r2SCAN ΔSCF predicts that an O atom (bonded to 3 Hf at 2.08 to 2.21 Å; 2.0 Å from the defect's centre; 5.0 Å into the amorphous HfO2 from the electrode's outer plane) at an O vacancy (4.2 Å into the amorphous HfO2 from the electrode's outer plane) in a stack of TiN(001)/a-HfO₂/TiN(001) stack with 5.2 extra O atoms per nm² (remark: atoms' shifts narrowly missed their lab check; one small model of the interface; the stack has a lower, rebuilt form; includes a wider rearrangement of the stack) has a core-level O 1s binding-energy shift (relative to the same atom without the defect) of -0.11 eV.

LAK predicts that Ag₄SrSb₂ (R3̄m, no. 166) (after r2SCAN structural relaxation) has a ballistic conductance per area (across the (0001) plane) of 0.0831 ×10¹⁵ S/m², a ballistic conductance per area (across the (10-10) plane) of 0.105 ×10¹⁵ S/m², a ballistic conductance per area (across the (11-20) plane) of 0.105 ×10¹⁵ S/m² and a ballistic conductance per area (across the (10-11) plane) of 0.106 ×10¹⁵ S/m².

RPBE on rescaled rev-vdW-DF2 geometries predicts that N at a subsurface interstitial site of Ru(101̄0) (energetically most favourable site up to 2.15 Å into the slab, at 1.4 N atoms per square nanometre) (remark: the same calculation in rev-vdW-DF2 missed its lab check on pure metals) has an absorption energy (N taken from gaseous NH3 minus 3/2 H2, negative if exothermic) of 2.15 eV and an energy relative to N on the surface of 1.69 eV.

harmonic transition-state theory on rev-vdW-DF2 predicts that the reaction (EtCp)* → cyclo[C(CHCH3)CHCHCHCH]* + H* on Al/Ir-terminated IrAl(110) (remark: this method missed its lab check on barriers) has a log10 of the forward rate constant in s⁻¹ (200 °C) of 11.5, a log10 of the forward rate constant in s⁻¹ (300 °C) of 11.7, a log10 of the forward rate constant in s⁻¹ (400 °C) of 11.9 and a log10 of the backward rate constant in s⁻¹ (300 °C, per site at unit coverages) of 7.0.

rev-vdW-DF2//r2SCAN+rVV10 gives the etch step (*O)3TiF + HF(g) → (*O)2TiF2···*OH (HF adding across the Ti-O back bond; Ti in place of the reacting Si atom) on (101)-oriented α-cristobalite SiO₂ with 4.9 single surface silanol groups per square nanometer (1.63 nm² slab model) (remark: not checked against measurements) an adsorption energy before reaction (negative if bound) of -0.38 eV, a reaction energy (from the separated reactants to the product) of -0.44 eV and a reaction energy (from the separated reactants to the product, at the best site found) of -0.86 eV.

r2SCAN gives an O atom (neighbours Ga at 1.82 Å (which has 3 O), Zn at 1.89 Å (4 O), Zn at 1.91 Å (4 O); 2.72 Å from the defect) at an O vacancy (charge +1; the missing O was bonded to 1 Ga and 3 Zn; nearest metals Ga at 1.8 Å, Zn at 1.9 Å, Zn at 2.3 Å, Zn at 2.7 Å and Zn at 3.0 Å) in amorphous oxide with a metal composition of In:Ga:Zn = 1:3:6 (remark: not checked against measurements; a learned potential made the glass; this form is never the stable one in HSE06) an isotropic ¹⁷O hyperfine coupling of -44.3 MHz, a principal ¹⁷O hyperfine value (smallest in size) of -31.1 MHz, a principal ¹⁷O hyperfine value (middle in size) of -31.2 MHz and a principal ¹⁷O hyperfine value (largest in size) of -70.5 MHz.

r2SCAN+rVV10//rev-vdW-DF2 gives the reaction MoCp(CO)* → Mo(CO)* + (Cp)* on Mo(110) (remark: this method puts whole depositions too far uphill; close to its periodic image, so may depend on the cell's size) a reaction energy (each species adsorbed separately) of 0.40 eV.

RPBE at r2SCAN's lattice gives a germanium–fluorine defect pair (Ge_Si–Fᵢ) in diamond cubic Si (Fd3̄m, no. 227) (q = +1, point group C1, approximately Cs) a mean distance from F to 2 Si neighbours (for the defect's F, 64-site cell, one k-point) of 1.779 Å.

r2SCAN+rVV10 predicts that the etch step *AlF + *NH + HF(g) + H2O(g) → *AlF-F + *NH-H + H2O(g) (HF splitting its H-F bond over AlF and NH, with H2O as the proton's relay) on (101̄0) face of AlN with one F adsorbed on each topmost Al site and one H on each topmost N site (0.93 nm² slab model) (remark: not checked against measurements) has an activation barrier (from the adsorbed state) of 1.43 eV, a transition-state energy (relative to the separated reactants) of 0.17 eV, a reverse barrier (from an intermediate) of 0.25 eV and an overall barrier (largest rise from any state to a later one, desorption included) of 2.12 eV.

transition-state theory with Eckart tunneling on ωB97M-V//ωB97X-D3(BJ) predicts that the homogeneous gas-phase silylation step SiHCl₃ + SiH₄ → SiH₃SiCl₃ + H₂ (remark: not checked against measurements) has a log10 of the rate constant in cm³ molecule⁻¹ s⁻¹ (100 °C, high-pressure limit) of -54.0, a log10 of the rate constant in cm³ molecule⁻¹ s⁻¹ (200 °C, high-pressure limit) of -45.6, a log10 of the rate constant in cm³ molecule⁻¹ s⁻¹ (300 °C, high-pressure limit) of -39.9 and a log10 of the rate constant in cm³ molecule⁻¹ s⁻¹ (400 °C, high-pressure limit) of -35.9.

r2SCAN predicts that Sc_W at the (112) CTB in W (Im3̄m, no. 229) (remark: not checked against measurements) has a segregation energy (on the site nearest the fault plane, negative if bound) of -0.040 eV.

ωB97M-V//ωB97X-D3(BJ) predicts that the gas-phase dissociative electron attachment e⁻ + TeOCl2 → TeCl2⁻ + O (remark: not checked against measurements) has a thermochemical threshold energy at 0 K of 0.86 eV.

rev-vdW-DF2 gives the band of the Mo-Si stretch of Si bonded to two Ge, Mo and Si (mixed with the motion of the slab's own bonds; one mode per cell) at the reacting site after the step Si-H* + MoO2Cl2 → Si-MoO2Cl* + HCl on Si0.5Ge0.5(100)-(2×1), with one H on each dimer atom (1.2 nm² cell) (remark: not checked against measurements; one random arrangement of the alloy; the product may have lower forms; less sure, as it couples to atoms that were held) an infrared intensity (per cell, field normal to the surface) of 0.5 km/mol.

RPBE predicts that a single Ir adatom at an A-type step on Ir(111) with 50% Cu in the edge row, at every other site (remark: the added element's arrangement is assumed) has an energy at the step's foot relative to the terrace of -1.030 eV.

r2SCAN predicts that a-Ga₂O₃ with interstitial H (remark: a learned potential made the glass; the activation energy is too high, to judge by measurements) has a standard deviation over samples of the long-range migration barrier from the deepest site (charge +1) of 0.14 eV.

r2SCAN on HSE06 geometries gives a germanium–oxygen defect pair (Ge_Si–Oᵢ) in β-Si₃N₄ (charge -1, spin 1/2, about C1 symmetry, nucleus: N with 3 Si at 1.73 to 1.75 Å, 4.88 Å from the atom with the most spin) (remark: this charge is never the stable one; in a test radical the isotropic part was over 25% off the all-electron value) an isotropic ¹⁴N hyperfine coupling a of 1.51 MHz and an axial ¹⁴N hyperfine coupling b (A∥ = a + 2b) of 0.57 MHz.